compound	space group	case	theory	result
TiZrPb2O6	Pmm2	In_Pb center, 1 of 8 replaced	HSEsol	calculated HOMO-LUMO energy gap ΔEHL 1.277 eV; total magnetic moment per cell 1 μ_B; highest spin moment of any atom 0.163 μ_B
ordered MoS0.5Te1.5	P-3m1	-	DFT-HSE06	calculated HOMO-LUMO energy gap ΔEHL 0.190 eV
Bi2Sb2STe5	P1	neutral Sb_Te center (site 1 of 5), supercell of 30 atoms	DFT-PBEsol	calculated HOMO-LUMO energy gap ΔEHL 0.000 eV
rock-salt PbSe	Fm-3m	-	DFT-PBEsol	calculated HOMO-LUMO energy gap ΔEHL 0.161 eV